Task: estimate the PET-MAD-S 1.6 (machine-learned potential) result for the (0 1 0) facet of Hf<sub>2</sub>TiC<sub>3</sub> (hafnium titanium carbide) [Cmmm] (13.5 Å thin film).
Answer: surface energy 2.0 J/m²

Q: What does revPBE give for the (1 0 0) facet of Hg<sub>5</sub>Se<sub>2</sub>Te<sub>3</sub> [C2] (5.1 Å thin film) (remark: doubtful: it includes the strain energy of another functional's geometry)?
A: The surface energy is 0.2 J/m².

Q: What does DFT (LDA) give for the (1 0 0) facet of PtPdSi<sub>2</sub> (platinum palladium silicide) [Pmn2<sub>1</sub>] (3.5 Å thin film)?
A: The surface energy is 1.5 J/m².

Q: What does revPBE give for the (1 1 1) facet of Mn<sub>3</sub>Ge (manganese germanide) [Pm-3m] (10.4 Å thin film) (remark: doubtful: it includes the strain energy of another functional's geometry)?
A: The surface energy is 1.6 J/m².

Task: estimate the DFT-PBE result for the (1 1 0) facet of Fe-Co-Al compound Fe<sub>2</sub>Co<sub>3</sub>Al [P4/mmm] (4.0 Å thin film).
Answer: surface energy 2.1 J/m²

Task: estimate the DFT (LDA) result for the (1 1 0) facet of Mn-Zn-Al compound Mn<sub>2</sub>ZnAl [P4/mmm] (5.7 Å thin film) (remark: doubtful: it includes the strain energy of another functional's geometry).
Answer: surface energy 2.5 J/m²

Q: What does DFT-PBEsol give for the (1 0 1) facet of Th-Al compound Th<sub>2</sub>Al [I4/mcm] (11.2 Å thin film)?
A: The surface energy is 1.4 J/m².

Q: What does DFT-PBE give for the (1 1 0) facet of CoPdGeSi [P4mm] (9.3 Å thin film)?
A: The surface energy is 0.9 J/m².

Q: What does DFT-PBEsol give for the (11-20) facet of Cu<sub>2</sub>InGaO<sub>4</sub> (copper indium gallium oxide) [P-3m1] (6.3 Å thin film)?
A: The surface energy is 0.8 J/m².

Q: What does MEAM (force field) give for the (1 1 0) facet of face-centered cubic palladium (5.5 Å thin film)?
A: The surface energy is 1.7 J/m².
Experimentally, Pd (fcc, Fm-3m) has a mean surface energy of 2.1 J/m².

Q: What does DFT-PBE give for the (0 1 0) facet of WMoGe<sub>2</sub>Si<sub>2</sub> [Amm2] (9.3 Å thin film)?
A: The surface energy is 1.9 J/m².

Task: estimate the EAM (force field) result for the (11-20) facet of Co-Fe compound CoFe [P-6m2] (8.6 Å thin film).
Answer: surface energy 2.0 J/m²

Task: estimate the DFT-r2SCAN result for the (0 1 0) facet of Ca-Ag compound CaAg [Cmcm] (11.4 Å thin film) (remark: doubtful: it includes the strain energy of another functional's geometry).
Answer: surface energy 0.6 J/m²

Q: What does DFT-PBE give for the (100) surface of orthorhombic CaZrO3 [Pnma] (5.8 Å film)?
A: The surface energy is 1.1 J/m².

Q: What does SevenNet-l3i5 (machine-learned potential) give for the (1 1 0) facet of Hf-Ru-Ni compound Hf<sub>2</sub>RuNi [Fm-3m] (11.4 Å thin film)?
A: The surface energy is 1.2 J/m².

Task: estimate the MACE-MPA-0 (machine-learned potential) result for the (11-20) facet of aluminum(III) oxide [R3m] (9.1 Å thin film).
Answer: surface energy 1.4 J/m²
Measurements on Al2O3 (phase not stated) find a mean surface energy of 0.905 J/m² (polycrystal).